Simulation summary

formula, symmetry, theory, remark, energy of mixing from NbO and SbO in the Pm-3m structure [meV/atom]
NbO3Sb2, P4/mmm, r2SCAN+rVV10, doubtful: the cell and its end members may not have kept one structure, 191.6